Calculated properties

[r2SCAN+rVV10] Sb4Te3 (P-3m1): magnetic moment = 0.0 μ_B/atom
[r2SCAN meta-GGA] Sr2Gd2O5 (P-3m1): magnetic moment = 0.0 μ_B/atom
[r2SCAN meta-GGA] Zn2HfGeO6 (P-1): magnetic moment = 0.0 μ_B/atom
[r2SCAN+rVV10] MgCu2As2 (P-3m1): magnetic moment = 0.0 μ_B/atom
[r2SCAN meta-GGA] MgTiTa2N4 (Pmma): magnetic moment = 0.0 μ_B/atom
[r2SCAN meta-GGA] Y2NiBC2 (P4/nmm): magnetic moment = 0.0 μ_B/atom
[DFT (PBEsol)] SrLaFeTiBN3 (P4/nmm) (remark: the magnetic order is undecided): magnetic moment = 0.1 μ_B/atom
[r2SCAN meta-GGA] La2Rh3C2 (P63/mmc): magnetic moment = 0.0 μ_B/atom